First-principles data

compound; space group; case; theory; remark; result; observed
Sn3Ge3SiC; Pm; -; PET-OMAD-S (machine-learned potential); -; volume 24 Å³ per atom; -
CaCdOS; P6₃mc; same cell size and shape as CaCdOSe; DD-RSH-CAM; -; calculated smallest direct gap 3.429 eV; -
Hf₂MoAu; P4/mmm; -; PET-OMat-S (machine-learned potential); -; lowest optical phonon at the zone centre (negative if imaginary) 78.46 cm⁻¹; -
Sr₂Si₃Al₅; P4̄m2; -; WC; -; volume 21 Å³ per atom; -
AuNCO; Cmcm; -; r2SCAN; without LO-TO splitting; highest zone-center phonon 2195 cm⁻¹; -
InAl4PAs4; R3m; -0.75% uniaxial strain along [0001]; PBEsol; doubtful; "mean electronic relative permittivity 9.979; long-wavelength refractive index (mean over directions) 3.159"; -
In₂AlP₂As; P3̄m1; -; HSE06; doubtful: it includes the strain energy of another functional's geometry; formation energy -0.1 eV per atom; -
Ag₃PdNi; P2/m; pressure: 8 GPa; PBEsol; -; magnetic moment 0.0 μB per atom; -
Cs₃NaMoWO₈; P3m1; (0001) in-plane biaxial strain of -1%; r2SCAN; -; calculated band gap 5.1 eV; -
HfZr3Cu2; P4mm; -; HISS; -; calculated band gap 0.0 eV; -
Hf₂AlN₃; Immm; same cell size and shape as Hf₂ZrN₃; PBEsol; -; density of states within about 0.2 eV of the Fermi level 0.270 states/eV per atom; -
Ba₂NiCu; R3m; -; rSCAN; -; "density of states within about 0.2 eV of the Fermi level 0.983 states/eV per atom; mean Fermi velocity 2.818 10⁵ m/s"; -
PdPtGe; P4/nmm; same cell size and shape as PdNiGe; HSE12s+SOC; -; density of states within about 0.2 eV of the Fermi level 0.129 states/eV per atom; -
In₃Al₂P₂As₃; Imm2; -; HSE06; -; volume 25 Å³ per atom; -
BiF₃; Cmcm; -; MS2; -; formation energy -2.3 eV per atom; BiF3 (phase not stated): formation enthalpy = -909.2 kJ/mol (298.15 K)
SrAgSi₃; I4mm; -; HSE06; -; density of states within about 0.2 eV of the Fermi level 0.182 states/eV per atom; -
Ti2Al3; P4/m; -; MS-B86bl; -; calculated band gap 0.0 eV; -
Pd₅Au; P4/mmm; -; PBEsol; doubtful; density of states within about 0.2 eV of the Fermi level 1.731 states/eV per atom; -
Ge₇Si; Cm; -; GFN1-xTB (tight binding); -; volume 24 Å³ per atom; -
La₂PdNiSb₂; P6̄m2; -; PBEsol; without LO-TO splitting; highest zone-center phonon 214 cm⁻¹; -
Ti₂NbZn; I4/mmm; -; LDA; -; volume 15 Å³ per atom; -
MgZn3S4; P3m1; -; PBEsol; -; lowest optical phonon at the zone centre (negative if imaginary) 47.86 cm⁻¹; -
BaMgBiH; P3m1; -; HSE06; -; volume 27 Å³ per atom; -
L10 TaIr; -; -; WC; -; "density of states within about 0.2 eV of the Fermi level 0.732 states/eV per atom; mean Fermi velocity 6.393 10⁵ m/s"; -